At the rev-vdW-DF2 level, Ni(CH3N(CH3)CH2CHN(CH3)CH3)Cl2* → NiCl2* + CH3N(CH3)CH2CHN(CH3)CH3* on Ni(111) (remark: the barrier may be far too high, as the path may not begin at the reactant's lowest pose) shows a Ni-N bond length in the transition state (breaking bond) of 3.06 angstrom, an imaginary frequency of the transition state (magnitude, rigid slab) of 60 cm⁻¹, a Bader charge on the adsorbate in the transition state (net) of -0.65 e and a ΔZPE‡ (forward) of -0.06 eV.